First-principles data

PBEsol gives tetragonal ScCu2PS2 (I4/mmm, no. 139) (uniaxially strained by -2% along [100]) a D(E) averaged from about 0.2 eV below to about 0.2 eV above EF of 0.713 states/eV per atom and an energy difference ΔE with respect to the unstrained lattice of 2.552 meV/atom.

PBEsol gives orthorhombic TiPdSi2 (Pmc2_1, no. 26) (remark: doubtful: it includes the strain energy of another functional's geometry) a ΔEf of -0.6 eV/atom.

PET-MAD-S 1.6 (machine-learned potential) gives rhombohedral Al4GaN5 (R-3m, no. 166) (remark: without LO-TO splitting) a highest-frequency Γ mode without LO–TO splitting of 822 cm-1.

PET-OMat-S (machine-learned potential) predicts that tetragonal Zn3Ge2 (P4/mbm, no. 127) has a volume per atom of 19 Å3/atom.